{"formula": "first transition state in the aqueous cleavage of the Ti-N bond of TiF3-NH2 (a cluster model of the oxidised surface of a nitride of Ti) by HF2⁻", "case": "3 further explicit waters, etchant at 1 mol/L, a path on which the metal first binds the new group; at this point: Ti-F forms", "xc": "B3LYP-D4/C-PCM", "length of the Ti–N bond to the leaving group [angstrom]": 2.216, "imaginary-mode frequency ν_i (magnitude) [1/cm]": 82, "length of the partially formed Ti-F bond [angstrom]": 3.045, "angle between the incoming and leaving groups at the reaction center [degrees]": 97}